First-principles data

Formula	Space group	Case	Functional	Remark	Result
Cl-terminated Si(100)-(2×1) (one Cl per dimer atom)	-	etch step (*Si)2(*SiCl)SiCl + HF(g) → (*Si)2SiClF + *SiHCl (HF breaking the Si-Si dimer bond), 1.18 nm² cell	HSE06-D3(BJ)//r²SCAN+rVV10	its k-points omit Γ, so the gap may be too wide	calculated gap of the thin slab with its surface states (before the step) 1.95 eV; highest occupied level of the slab (before the step, relative to vacuum) -6.55 eV; lowest unoccupied level of the slab (before the step, relative to vacuum) -4.60 eV; calculated gap of the thin slab with its surface states (at the transition state) 1.98 eV; calculated gap of the thin slab with its surface states (with the products adsorbed) 1.98 eV
product complex of the gas-phase ligand exchange BCl3 + Al(N(CH3)2)3 → BCl2N(CH3)2 + Al(N(CH3)2)2Cl	-	singlet	ωB97X-D3(BJ)	-	B-Cl distance (bond that the reaction breaks) 4.12 Å; B-Cl Mayer bond order (bond that the reaction breaks) 0.00; Al-N distance (bond that the reaction breaks) 1.95 Å; Al-N Mayer bond order (bond that the reaction breaks) 0.65; B-N distance (bond that the reaction forms) 1.61 Å; B-N Mayer bond order (bond that the reaction forms) 0.84
W(NtBu)2(NMe2)2 adsorbed on dried amorphous SiO2, with strained, exposed Si and 1.4 free OH per nm²	-	coverage 0.34 per nm², intact	r²SCAN+rVV10	this method missed its lab check; one small patch, and a learned potential made the glass; the surface is metastable, as it has a lower form	adsorption energy (negative if bound) -3.22 eV
clean W(110)	-	surface W atom (bonded to 10 W, and to Si and Cl of the adsorbate; 0.1 Å above the adsorbate-free surface's top heavy atom; one of 2 alike) beside reacted SiH2Cl2 (split into SiH2 (on W) and 2 × Cl (on W)), coverage 0.88 per nm²	r²SCAN ΔSCF on r²SCAN+rVV10 geometries	its lab check passed, but had no case like this; other products may be lower	core-level W 4f7/2 binding energy (from the Fermi level, calibrated to one measured line) 31.30 eV; core-level W 4f7/2 binding-energy shift (relative to the substrate's own line) -0.09 eV; initial-state part of the W 4f7/2 shift (relative to the substrate's own line) 0.02 eV; final-state (screening) part of the W 4f7/2 shift (relative to the substrate's own line) -0.11 eV
bixbyite In$_{2}$O$_{3}$	-	indium-site beryllium (BeIn), C2-symmetric In site, charge -1, Be relaxed off the site, no free-carrier scattering, 1e20 defects/cm³	r²SCAN + T-matrix and Boltzmann transport	this method missed its lab check on dopants that give free carriers; the defect's scattering is probably a little low	reduction of the lattice thermal conductivity at 300 K 16 %; added thermal resistivity at 300 K 14 m K/kW
a-Ga$_{2}$O$_{3}$	-	O atom (bonded to 3 Ga; 3.66 Å from the defect) at an O vacancy holding one H (charge +1; as H on metal; the missing O was bonded to 3 Ga; nearest metals Ga at 1.8 Å, Ga at 1.9 Å, Ga at 2.4 Å, Ga at 3.3 Å and Ga at 3.6 Å)	LAK on r²SCAN geometries	such values missed their lab check; a learned potential made the glass	quadrupole coupling C_Q of ¹⁷O 3.64 MHz
an isolated pair of neutral Ru and Os atoms	-	lowest electronic state found, the interaction energy over the bare nuclei's repulsion	scalar-relativistic r²SCAN	not checked against measurements; lacks spin-orbit coupling, which matters here	screening function (1.8 Å apart) -5.07e-05; screening function (2 Å apart) -0.000131
clean Si(001)-2×1, with one Ga atom just under the site	-	reaction BH3(g) → BH2* + H* (dissociative adsorption) at the two atoms of one dimer (bare Si and bare Si), 2.36 nm² cell	r²SCAN+rVV10	-	zero-point correction to the activation barrier (from the adsorbed state) -0.05 eV; zero-point correction to the transition-state energy (relative to the separated reactants) 0.06 eV; zero-point correction to the adsorption energy before reaction 0.11 eV; zero-point correction to the reaction energy (from the separated reactants to the product) 0.07 eV
hydrogenated amorphous silicon carbonitride (a-SiCN:H, 39 at.% H, Si$_{36}$N$_{22}$C$_{28}$H$_{54}$ cell)	-	reaction Si-N + NH3 → Si-NH2 + H-N of one molecule with one Si-N bond, at one 1.77 Å bond picked for a low transition state, with the attacked Si bonded to 3 N and 1 C, and the leaving N to 3 Si at angles of 118° and 122° to the bond, with the molecule beside it, before it reacts	r²SCAN+rVV10	the glass is a bond-switching model	distance from the attacked Si to the leaving N 1.77 Å; distance from the attacked Si to the molecule's N 5.04 Å; distance from the molecule's N to the transferred H 1.02 Å; distance from the leaving N to the transferred H 5.37 Å
single copper atom on free-standing graphene with a divacancy whose 4 rim carbons each carry one H	-	-	rev-vdW-DF2 on r²SCAN+rVV10 geometries	the same calculation in r2SCAN+rVV10 missed its lab check	binding energy (at its deepest site, against the free atom, positive if bound) 0.77 eV; energy relative to the free atom (at the transition state for passing through) 0.19 eV; energy relative to an adatom on the pristine sheet (at its deepest site) -0.38 eV; energy relative to an adatom on the pristine sheet (at the transition state for passing through) 0.58 eV
In at the (10$\bar{1}$2)[1$\bar{2}$10] symmetric tilt grain boundary of hcp Ru	-	one solute atom per 0.69 nm²	RPBE	only its sign in r2SCAN was checked against measurements	Rice-Wang change in the work of separation per solute atom (negative if embrittling) (solute left where the cleavage finds it) -0.71 eV
Ga in place of one Ta atom 1.3 Å below the Al-terminated Al3Ta(110) surface	-	Ga relaxes off the site	r²SCAN+rVV10 on rescaled rev-vdW-DF2 geometries	the same calculation in rev-vdW-DF2 missed its lab check on pure metals	substitution energy (Ga taken from gaseous GaH3 minus 3/2 H2, Ta returned to solid Ta) 0.25 eV; segregation energy (from the like site 4.0 Å deep, negative if this site is favored) -0.58 eV
amorphous In-Ga-Zn oxide (In:Ga:Zn = 1:1:4)	-	Ga atom (bonded to 4 O; 3.95 Å from the defect) at an O vacancy holding two H (charge +2; as one H on metal and a hydroxyl; the missing O was bonded to 2 Ga and 1 Zn; nearest metals Ga at 1.8 Å, Zn at 1.9 Å, Ga at 2.0 Å, Ga at 3.2 Å and Ga at 3.4 Å)	LAK on r²SCAN geometries	such values missed their lab check; a learned potential made the glass	quadrupole coupling C_Q of ⁷¹Ga -25.8 MHz
short-circuited metal-ferroelectric-metal capacitor of P4mm PbTiO$_{3}$(001) with SrO-terminated SrRuO$_{3}$(001) as the metal	-	17 cation planes thick, ending in TiO2, cubic perovskite SrRuO3 strained to fit the film, abrupt single-domain model, with Sn in place of all the outermost cations at its top interface, polarized toward the top interface, planes counted from the interface that the polarization points away from	r²SCAN+rVV10	not checked against measurements	out-of-plane polar cation-anion offset in cation plane 13 0.13 Å; out-of-plane polar cation-anion offset in cation plane 14 0.15 Å; out-of-plane polar cation-anion offset in cation plane 15 0.13 Å; out-of-plane polar cation-anion offset in cation plane 16 0.15 Å; out-of-plane polar cation-anion offset in cation plane 17 0.19 Å
the gas-phase reaction MoCp(allyl)(CO)2 + H2 → Mo(allyl)H(CO)2 + CpH	-	-	r²SCAN-D4//PBE0-D3(BJ)	not checked against measurements; the saddle lies below the separated products; oxidative addition wasn't searched	activation enthalpy at 298 K (one step, from separated reactants) 214.2 kJ/mol
AlB2-type BaGa2	P6/mmm	r2SCAN structure	r²SCAN + SOC	-	ballistic conductance per area (across the (0001) plane) 0.130 ×10¹⁵ S/m²; ballistic conductance per area (across the (10-10) plane) 0.329 ×10¹⁵ S/m²; ballistic conductance per area (across the (11-20) plane) 0.325 ×10¹⁵ S/m²; ballistic conductance per area (across the (10-11) plane) 0.285 ×10¹⁵ S/m²